Q: What does r²SCAN+rVV10 give for monoclinic TaSnS4 [C2/m]?
A: The shear modulus of elasticity is 25.1 GPa, the Young's modulus E is 61.3 GPa, the Poisson's ratio is 0.22, the volumetric mass density is 5.38 g/cm³, the modulus of hydrostatic compression is 28.8 GPa and the universal anisotropy is 3.9.

Task: estimate the r²SCAN+rVV10 result for triclinic C14H16CuN8O10 [P-1].
Answer: shear modulus of elasticity 12.0 GPa, Young's modulus E 31.5 GPa, Poisson's ratio 0.31, volumetric mass density 1.92 g/cm³, modulus of hydrostatic compression 21.2 GPa and universal anisotropy 7.0